First-principles data

According to AM05, Cu6BiSbTe8 (space group Amm2) (remark: doubtful: it includes the strain energy of another functional's geometry) has an alloy formation enthalpy from the I$\bar{4}$2m parent compounds Cu$_{3}$BiTe$_{4}$ and Cu$_{3}$SbTe$_{4}$ of 0.568 meV per atom.